Mo(110), with half a layer of O in threefold hollows (2×1), C atom (bonded to 3 C) of intact adsorbed benzaldehyde, coverage 0.89 per nm²
functional: r²SCAN ΔSCF on r²SCAN+rVV10 geometries
remark: not checked against measurements
core-level C 1s binding-energy shift (relative to C bonded to 3 C in gaseous benzaldehyde, after adding the adsorbate-free surface's work function): -1.61 eV
initial-state part of the C 1s shift (relative to C bonded to 3 C in gaseous benzaldehyde, after adding the adsorbate-free surface's work function): 0.65 eV
final-state (screening) part of the C 1s shift (relative to C bonded to 3 C in gaseous benzaldehyde, after adding the adsorbate-free surface's work function): -2.26 eV